Computed values

Ni3Fe in I4/mmm was studied in MS1 (remark: doubtful: the average over energy may be far from the value at the Fermi level itself, and can even change the other way), where its average DOS within approximately ±0.2 eV of the Fermi level equals 0.723 states/eV per atom. Within AM05, CuGeF4 in C2/c is found to have a largest atomic spin magnetic moment of 0.653 Bohr magnetons. Within optB88-vdW, trigonal YHBrI in P-3m1, #164 is found to have a V/N of 24 A^3/atom. CdMgSeTe in R3m was studied in PET-OMat-S+D3(BJ) (machine-learned potential), where its second-order elastic constant C<sub>44</sub> equals 11.08 GPa, its ν (Hill average) equals 0.362, its longitudinal sound velocity v<sub>l</sub> (polycrystalline) equals 3.571 km/s, its S-wave velocity of the polycrystalline material equals 1.658 km/s and its elastic Debye temperature θ<sub>D</sub> equals 178.4 K. As measured, unstrained CdGa2S2Se2 (phase not stated) has a band gap of 2.67 eV (300 K, direct, absorption). CdGa2S2Se2 in P1 (on the lattice of MnGa2S2Se2) was studied in LDA+U, where its calculated band-gap energy equals 1.6 eV. tetragonal Lu<sub>2</sub>GeTe in I-42d, #122 was studied in r²SCAN, where its V/N equals 35 A^3/atom. rhombohedral GeSn<sub>8</sub>C in R3m, #160 (at p = 1.5 GPa) was studied in PET-OMat-S (machine-learned potential), where its V/N equals 30 A^3/atom. Within mBEEF, KAlSiO4 in I-4 (-1.5% biaxial strain in the (001) plane, other dimensions held) is found to have a calculated band-gap energy of 5.6 eV. Within PBEsol, monoclinic Li<sub>2</sub>CoCrO<sub>4</sub> in C2/m, #12 (remark: doubtful) is found to have a CBM effective mass of 1.48 m0. ZrSnPtSe6 in P3m1 (+3% biaxial strain in the (0001) plane) was studied in HSE06+D3, where its calculated minimum direct band gap equals 1.234 eV, its strain energy per atom equals 20.13 meV/atom and its half-trace of the in-plane stress tensor (compression negative) equals 4.167 GPa. trigonal Ba<sub>5</sub>V<sub>5</sub>O<sub>14</sub> in P-3m1, #164 (at p = 8 GPa) was studied in r²SCAN, where its V/N equals 14 A^3/atom. Within AM05, tetragonal BaBiSe<sub>2</sub>F in P4/nmm, #129 (+1% axial strain in the [110] direction) (remark: doubtful) is found to have a directionally averaged hole effective mass (harmonic mean) of 1.832 m0. InSbO2 in R-3m was studied in PBEsol, where its calculated band-gap energy equals 0.0 eV. Within PBEsol, cubic Ti<sub>7</sub>AlN<sub>2</sub> in Fm-3m, #225 (remark: without LO-TO splitting) is found to have a top zone-centre optical mode of 642 cm-1. Li5PS4Cl2 in Amm2 was studied in PET-OMAD-S (machine-learned potential), where its V/N equals 18 A^3/atom. Cs2SrSnGeTe4 in Cm (on the lattice of Cs2SrSnGeSe4) was studied in r²SCAN, where its directionally averaged hole effective mass (harmonic mean) equals 0.430 m0.